Computed values

InZn2CuSe4 (space group I-42m, tetragonal), temperature: 300 by DFT-PBEsol => κ_lat,c (300 K, BTE, PBEsol) 9.13 W/(m·K)
BaBAsO5 (space group P3121, trigonal), temperature: 300 by DFT-PBEsol => κ_lat,c (300 K, BTE, PBEsol) 2.58 W/(m·K)
AgBaSeF (space group P4/nmm, tetragonal), temperature: 300 by DFT-PBEsol => κ_lat,c (300 K, BTE, PBEsol) 0.79 W/(m·K)
CdInPS (space group R3m), temperature: 300 by DFT-PBEsol => κ_lat,c (300 K, BTE, PBEsol) 17.21 W/(m·K)
BiNaO2 (space group C2/c, monoclinic), temperature: 300, grain: 20 by DFT-PBEsol => κ_lat,c (300 K, BTE, PBEsol) 2.68 W/(m·K)
Al6Ba5O14 (space group Cmc21, orthorhombic), temperature: 300 by DFT-PBEsol => κ_lat,c (300 K, BTE, PBEsol) 2.12 W/(m·K)
Zn4Te3Se (space group P-43m), temperature: 300 by DFT-PBEsol => κ_lat,c (300 K, BTE, PBEsol) 12.92 W/(m·K)
Ga4SrO7 (space group C2/c, monoclinic), temperature: 300 by DFT-PBEsol => κ_lat,c (300 K, BTE, PBEsol) 4.91 W/(m·K)
zinc-blende GaP (space group F-43m), temperature: 300 by DFT-PBEsol => κ_lat,c (300 K, BTE, PBEsol) 101.25 W/(m·K); vs experiment: thermal conductivity 75 W/(m K) (300 K)
chalcopyrite copper gallium telluride, temperature: 300 by DFT-PBEsol => κ_lat,c (300 K, BTE, PBEsol) 12.90 W/(m·K); vs experiment: thermal conductivity 0.064 W/(cm K), or 6.4 W/(m K) (chalcopyrite)
Sm2SiO4Se (space group Pbcm, orthorhombic), temperature: 300 by DFT-PBEsol => κ_lat,c (300 K, BTE, PBEsol) 2.05 W/(m·K)
Zn2MgP2 (space group P-3m1, trigonal), temperature: 300 by DFT-PBEsol => κ_lat,c (300 K, BTE, PBEsol) 2.93 W/(m·K)
BeCdTe2 (space group I-42d, tetragonal), temperature: 300 by DFT-PBEsol => κ_lat,c (300 K, BTE, PBEsol) 6.06 W/(m·K)
Sc2TeS2 (space group Immm, orthorhombic), temperature: 300 by DFT-PBEsol => κ_lat,c (300 K, BTE, PBEsol) 3.05 W/(m·K)